Simulation summary

AgAuCl4 (C2/c), +2% biaxial strain in the (001) plane; rVV10; lowest optical phonon frequency at Γ (imaginary shown as negative) 27.41 cm^-1
BaZn2Pb3S6 (C2/m, No. 12); DFT (LDA) (remark: doubtful: it includes the strain energy of another functional's geometry); ΔEf -0.75 eV/atom